{"formula": "Zr4PtGa", "sg": "I422", "xc": "DFT-r2SCAN", "formation energy from the elements [eV atom⁻¹]": -0.65}
{"formula": "Mn2CoGa", "sg": "Imm2", "case": "(0 0 1) slab", "xc": "BEEF-vdW, on RPBE's structures", "adsorption energy ΔE_O calculated with the BEEF-vdW functional [eV]": -1.02, "adsorption energy ΔE_N calculated with the BEEF-vdW functional [eV]": -1.00, "ΔE_N* − ΔE_O* from BEEF-vdW [eV]": 0.02}